Calculated properties

| crystal | method | remark | result |
|---|---|---|---|
| one H sitting in an O vacancy of amorphous Ga-Zn oxide having Ga:Zn = 1:2 | hybrid DFT (HSE06) | a learned potential made the glass; not checked against measurements; the RPA puts such levels lower in energy; some of its traps are shallow in r2SCAN, and may ionise in a larger cell | standard deviation of the (+1/-1) charge transition level over sites 0.22 eV; standard deviation of the (+1/-1) charge transition level over sites, after any downhill hop in each charge state 0.29 eV |
| O-site N dopant in amorphous InGaZnO (In/Ga/Zn = 4/2/3) | HISS | a learned potential made the glass; not checked against measurements, and a related check on crystals missed; a single hole may be bound too weakly | standard deviation of the (+1/0) charge transition level over sites 0.26 eV; standard deviation of the (0/-1) charge transition level over sites 0.48 eV; σ[ε(+1/0) − EV] over sites 0.26 eV; σ[ε(0/-1) − EV] over sites 0.48 eV |
| a-In-Zn-O (In:Zn = 2:1) containing an O_i defect | DFT (r2SCAN) | a learned potential made the glass; not checked against measurements, and a related check on crystals missed | standard deviation of the (0/-2) charge transition level over sites 0.17 eV; σ[ε(0/-2) − EV] over sites 0.16 eV |
| V_OH defect (one H inside an O vacancy) in a-In-Ga-Zn-O with In:Ga:Zn = 5:1:3 | hybrid DFT (HSE06) | a learned potential made the glass; not checked against measurements; the RPA puts such levels lower in energy; leaves out sites that trap nothing; some of its traps are shallow in r2SCAN, and may ionise in a larger cell | standard deviation of the (+1/-1) charge transition level over sites 0.25 eV; standard deviation of the (+1/-1) charge transition level over sites, after any downhill hop in each charge state 0.28 eV |
| a-In-Ga-O (In:Ga = 2:1) containing an H_i defect | DD-PBE0 | a learned potential made the glass; not checked against measurements; some of its traps are shallow in r2SCAN, and may ionise in a larger cell | standard deviation of the (+1/-1) charge transition level over sites 0.24 eV; standard deviation of the (+1/-1) charge transition level over sites, after any downhill hop in each charge state 0.23 eV |
| amorphous indium gallium zinc oxide (In:Ga:Zn = 10:1:1 in atomic ratio) with interstitial oxygen | HISS | a learned potential made the glass; not checked against measurements, and a related check on crystals missed | standard deviation of the (0/-2) charge transition level over sites 0.17 eV; σ[ε(0/-2) − EV] over sites 0.16 eV |
| O-site F dopant in amorphous InGaZnO (In/Ga/Zn = 1/4/1) | hybrid DFT (HSE06) | a learned potential made the glass; not checked against measurements; some of its traps are shallow in r2SCAN, and may ionise in a larger cell | standard deviation of the (+1/-1) charge transition level over sites 0.22 eV |
| V_O-2H complex in a-InGaO with In:Ga = 3:1 | HISS | a learned potential made the glass; not checked against measurements | standard deviation of the (+2/0) charge transition level over sites 0.18 eV; standard deviation of the (+2/0) charge transition level over sites, after any downhill hop in each charge state 0.17 eV |
| substitutional chlorine impurity (Cl_O) in low-density (5.24 g cm⁻³) amorphous InGaZnO₄ | HISS | a learned potential made the glass; not checked against measurements; some of its traps are shallow in r2SCAN, and may ionise in a larger cell | standard deviation of the (+1/-1) charge transition level over sites 0.23 eV |
| amorphous indium gallium zinc oxide (In:Ga:Zn = 3:1:1 in atomic ratio) with interstitial hydrogen | HSE06 (relaxed in HSE06) | a learned potential made the glass; not checked against measurements; the RPA puts such levels lower in energy; some of its traps are shallow in r2SCAN, and may ionise in a larger cell | standard deviation of the (+1/-1) charge transition level over sites 0.20 eV; standard deviation of the (+1/-1) charge transition level over sites, after any downhill hop in each charge state 0.20 eV |
| O-site N dopant in a-In₂O₃ | DD-PBE0 | a learned potential made the glass; not checked against measurements, and a related check on crystals missed; a single hole may be bound too weakly | standard deviation of the (+1/0) charge transition level over sites 0.41 eV; standard deviation of the (0/-1) charge transition level over sites 0.42 eV; σ[ε(+1/0) − EV] over sites 0.43 eV; σ[ε(0/-1) − EV] over sites 0.43 eV |
| amorphous indium gallium zinc oxide (In:Ga:Zn = 5:1:6 in atomic ratio) with interstitial hydrogen | DFT (r2SCAN) | a learned potential made the glass; not checked against measurements; the RPA puts such levels lower in energy; some of its traps are shallow in r2SCAN, and may ionise in a larger cell | standard deviation of the (+1/-1) charge transition level over sites 0.21 eV; standard deviation of the (+1/-1) charge transition level over sites, after any downhill hop in each charge state 0.20 eV |
| interstitial H in amorphous In-Zn oxide (In:Zn = 1:5) | HISS | a learned potential made the glass; not checked against measurements; some of its traps are shallow in r2SCAN, and may ionise in a larger cell | standard deviation of the (+1/-1) charge transition level over sites 0.22 eV; standard deviation of the (+1/-1) charge transition level over sites, after any downhill hop in each charge state 0.26 eV |
| oxygen vacancy in amorphous Ga–Zn–O (Ga:Zn = 1:5) | DFT (r2SCAN) | a learned potential made the glass; not checked against measurements; the RPA puts such levels lower in energy | standard deviation of the (+2/0) charge transition level over sites 0.31 eV; standard deviation of the (+2/0) charge transition level over sites, after any downhill hop in each charge state 0.27 eV; inter-site standard deviation of the ε(+2/0) transition level, same-site charge states 0.28 eV |
| N on O's site in amorphous In-Ga-Zn oxide (In:Ga:Zn = 1:1:2) | hybrid DFT (HSE06) | a learned potential made the glass; not checked against measurements, and a related check on crystals missed | standard deviation of the (+1/-1) charge transition level over sites 0.34 eV; σ[ε(+1/-1) − EV] over sites 0.33 eV |
| F-for-O substitution in amorphous In-Zn oxide with 5 In to every 1 Zn | DD-PBE0 | a learned potential made the glass; not checked against measurements; some sites trap no further electrons; some of its traps are shallow in r2SCAN, and may ionise in a larger cell | standard deviation of the (+1/-1) charge transition level over sites 0.34 eV |
| V_O-2H complex in a-InZnO with In:Zn = 1:3 | DD-PBE0 | a learned potential made the glass; not checked against measurements | standard deviation of the (+2/0) charge transition level over sites 0.19 eV; standard deviation of the (+2/0) charge transition level over sites, after any downhill hop in each charge state 0.11 eV |
| V_O in amorphous In-Ga-Zn-O (In:Ga:Zn = 3:2:1 at. ratio) | DD-PBE0 | a learned potential made the glass; not checked against measurements; some of its traps are shallow in r2SCAN, and may ionise in a larger cell | standard deviation of the (+2/0) charge transition level over sites 0.30 eV; standard deviation of the (+2/0) charge transition level over sites, after any downhill hop in each charge state 0.29 eV; inter-site standard deviation of the ε(+2/0) transition level, same-site charge states 0.28 eV |
| V_O-2H complex in a-InZnO with In:Zn = 1:2 | DD-PBE0 | a learned potential made the glass; not checked against measurements | standard deviation of the (+2/0) charge transition level over sites 0.17 eV; standard deviation of the (+2/0) charge transition level over sites, after any downhill hop in each charge state 0.18 eV |
| Cl on O's site in amorphous In-Ga-Zn oxide (In:Ga:Zn = 1:3:2) | HISS | a learned potential made the glass; not checked against measurements; some of its traps are shallow in r2SCAN, and may ionise in a larger cell | standard deviation of the (+1/-1) charge transition level over sites 0.32 eV |
| one H sitting in an O vacancy of amorphous Ga-Zn oxide having Ga:Zn = 5:1 | DD-PBE0 | a learned potential made the glass; not checked against measurements | standard deviation of the (+1/-1) charge transition level over sites 0.27 eV; standard deviation of the (+1/-1) charge transition level over sites, after any downhill hop in each charge state 0.22 eV |
| a-In-Zn-O (In:Zn = 1:1) containing an O_i defect | HISS | a learned potential made the glass; not checked against measurements, and a related check on crystals missed | standard deviation of the (0/-2) charge transition level over sites 0.13 eV; σ[ε(0/-2) − EV] over sites 0.15 eV |
| oxygen interstitial (O_i) in amorphous Ga₂O₃ | HSE06 (relaxed in HSE06) | a learned potential made the glass; not checked against measurements, and a related check on crystals missed | standard deviation of the (0/-2) charge transition level over sites 0.20 eV; standard deviation of the (0/-1) charge transition level over sites 0.25 eV; standard deviation of the (-1/-2) charge transition level over sites 0.29 eV; σ[ε(0/-2) − EV] over sites 0.24 eV; σ[ε(0/-1) − EV] over sites 0.26 eV; σ[ε(-1/-2) − EV] over sites 0.33 eV |
| a-In-Ga-O (In:Ga = 1:1) containing an H_i defect | DFT (r2SCAN) | a learned potential made the glass; not checked against measurements; the RPA puts such levels lower in energy; some of its traps are shallow in r2SCAN, and may ionise in a larger cell | standard deviation of the (+1/-1) charge transition level over sites 0.17 eV; standard deviation of the (+1/-1) charge transition level over sites, after any downhill hop in each charge state 0.16 eV |
| interstitial O in amorphous In-Ga-Zn oxide (In:Ga:Zn = 1:1:4) | DFT (r2SCAN) | a learned potential made the glass; not checked against measurements, and a related check on crystals missed | standard deviation of the (0/-2) charge transition level over sites 0.26 eV; σ[ε(0/-2) − EV] over sites 0.24 eV |
| amorphous indium gallium zinc oxide (In:Ga:Zn = 2:1:3 in atomic ratio) with interstitial hydrogen | HSE06 (relaxed in HSE06) | a learned potential made the glass; not checked against measurements; the RPA puts such levels lower in energy | site-to-site standard deviation of the charge transition level ε(+1/-1) with the -1 state restricted to the hydride 0.17 eV |
| interstitial H in amorphous In-Ga-Zn oxide (In:Ga:Zn = 2:1:2) | hybrid DFT (HSE06) | a learned potential made the glass; not checked against measurements; the RPA puts such levels lower in energy | site-to-site standard deviation of the charge transition level ε(+1/-1) with the -1 state restricted to the hydride 0.18 eV |
| V_O in amorphous In-Ga-Zn-O (In:Ga:Zn = 4:1:1 at. ratio) | HSE06 (relaxed in HSE06) | a learned potential made the glass; not checked against measurements; the RPA puts such levels lower in energy; leaves out sites that trap nothing; some of its traps are shallow in r2SCAN, and may ionise in a larger cell | standard deviation of the (+2/0) charge transition level over sites 0.32 eV; standard deviation of the (+2/0) charge transition level over sites, after any downhill hop in each charge state 0.31 eV; inter-site standard deviation of the ε(+2/0) transition level, same-site charge states 0.30 eV |
| amorphous indium gallium zinc oxide (In:Ga:Zn = 1:2:1 in atomic ratio) with interstitial hydrogen | HSE06 (relaxed in HSE06) | a learned potential made the glass; not checked against measurements; the RPA puts such levels lower in energy; some of its traps are shallow in r2SCAN, and may ionise in a larger cell | standard deviation of the (+1/-1) charge transition level over sites 0.25 eV; standard deviation of the (+1/-1) charge transition level over sites, after any downhill hop in each charge state 0.24 eV |
| a-In-Ga-O (In:Ga = 1:5) containing an H_i defect | hybrid DFT (HSE06) | a learned potential made the glass; not checked against measurements; the RPA puts such levels lower in energy; some of its traps are shallow in r2SCAN, and may ionise in a larger cell | standard deviation of the (+1/-1) charge transition level over sites 0.23 eV; standard deviation of the (+1/-1) charge transition level over sites, after any downhill hop in each charge state 0.25 eV |
| amorphous indium gallium zinc oxide (In:Ga:Zn = 2:3:1 in atomic ratio) with interstitial hydrogen | DFT (r2SCAN) | a learned potential made the glass; not checked against measurements; the RPA puts such levels lower in energy; some of its traps are shallow in r2SCAN, and may ionise in a larger cell | standard deviation of the (+1/-1) charge transition level over sites 0.26 eV; standard deviation of the (+1/-1) charge transition level over sites, after any downhill hop in each charge state 0.25 eV |
| V_O in amorphous In-Ga-Zn-O (In:Ga:Zn = 1:3:6 at. ratio) | DD-PBE0 | a learned potential made the glass; not checked against measurements; some of its traps are shallow in r2SCAN, and may ionise in a larger cell | standard deviation of the (+2/0) charge transition level over sites 0.34 eV; standard deviation of the (+2/0) charge transition level over sites, after any downhill hop in each charge state 0.32 eV; inter-site standard deviation of the ε(+2/0) transition level, same-site charge states 0.31 eV |